Computed values

MnP-type molybdenum monoarsenide [Pnma] was studied in r2SCAN, where its mass density equals 8.70 g/cm³, its decomposition energy (negative if stable) equals 44 meV atom⁻¹ and its DOS(EF) equals 0.52 per eV per atom.